Calculated properties

revTPSS gives GaPdRhTi (F-43m, #216) (remark: doubtful: it includes the strain energy of another functional's geometry) a ΔE_f of -0.75 eV/atom.